DFT results

According to PW91, the (010) facet of α-RbC2N3 (9.8 Å film) has a CBM depth below vacuum of 1.76 eV.
At the PBE+D3(BJ) level, the (110) facet of Ba2S3 (I41md) (8.6 Å film) shows a CBM depth below vacuum of 2.02 eV.